DFT results

Calculations on P-4m2 Si3Ge(112) [diamond structure (110)] on R3c BiFeO3(11-20) with r2SCAN+rVV10 yield a work of separation of 2.43 J m-2, a minimum interfacial distance of 1.66 Å and a potential step due to the interface dipole of 0.42 eV. With r2SCAN+rVV10, we obtain for Fm-3m Au(100) on P4/nmm SnO(001) (remark: this method failed a lab check: work of separation) a work of separation of 1.17 J m-2.